DFT results

Formula  Space group  Case  Theory  Remark  Result
hafnium zirconium molybdenum silicide HfZr₄MoSi₄  P4/m  -  r2SCAN  -  average volume per atom 17.8 Å^3/atom
C₁₈H₈N₄O₂  C2/m  -  DD-r²SCANH  -  theoretical VBM–CBM gap 3.97 eV
Ca2ZrS2Se2  I4/mmm  at 2 GPa  PBEsol  -  theoretical VBM–CBM gap 0.00 eV
Cu2FeGaSe4  I-42m  -  r2SCAN  -  density of states within about 0.2 eV of the Fermi energy 0.362 states/eV per atom; spin polarization P close to the Fermi level -7.24 %; maximum local spin moment 3.394 Bohr magnetons
intermetallic TaMn₃Pd₁₂  P4/mmm  -  SevenNet-0 (machine-learned potential)  -  Hill shear modulus 39.83 GPa; VRH-averaged elastic modulus E 108.0 GPa; elastic stiffness constant C11 159.3 GPa; elastic stiffness constant C12 113.2 GPa; elastic stiffness constant C13 108.6 GPa; elastic stiffness constant C33 145.0 GPa
Rh7Al  Fm-3m  -2.25% biaxial strain in the (001) plane, other dimensions held  r2SCAN  -  density of states within about 0.2 eV of the Fermi energy 0.881 states/eV per atom; elastic strain energy 28.53 meV/atom; average in-plane stress (tensile positive) -15.36 GPa
HfO  P-62m  -3% uniaxial strain along [11-20], other dimensions held  HSE06  -  theoretical VBM–CBM gap 0.46 eV
LiFeI4  P2/m  spins alternating (001) planes  HSE06  doubtful: a label or description may not fit the structure that was computed  theoretical VBM–CBM gap 1.03 eV
intermetallic BaNi₂Ga  P6₃/mmc  -  PET-OMat-S (machine-learned potential)  -  Hill shear modulus 23.06 GPa; VRH-averaged elastic modulus E 61.25 GPa; elastic stiffness constant C11 131.6 GPa; elastic stiffness constant C12 63.17 GPa; elastic stiffness constant C13 20.95 GPa; elastic stiffness constant C33 87.04 GPa
strontium magnesium oxide Sr₄MgO₅  I4/m  -  MACE-MPA-0 (machine-learned potential)  -  lowest ω_opt(Γ) (< 0 if imaginary) -210.7 cm^-1
zinc-blende magnesium selenide  F4̄3m  +2.25% [001]/[110] shear strain  r2SCAN  -  hole eff. mass (directional harmonic avg.) 0.571 m_0; elastic strain energy 1.084 meV/atom; shear stress 0.588 GPa
Ti2Mg5  R-3m  -  EAM (force field)  -  average volume per atom 21.1 Å^3/atom
Be2F3I  Cm  +1% uniaxial strain along [010]  rev-vdW-DF2  -  average volume per atom 19.1 Å^3/atom
C₆HI₂N₃O₆  C2  -  LDA  doubtful  electron band mass 4.65 m_0
tantalum selenide Ta₂Se₅  Pmmn  -  r²SCAN+D3(BJ)  -  hole eff. mass (directional harmonic avg.) 0.833 m_0
AlBN₂  P4̄m2  +3% (110) biaxial strain, out-of-plane dimension fixed  PBEsol  -  electron band mass 0.42 m_0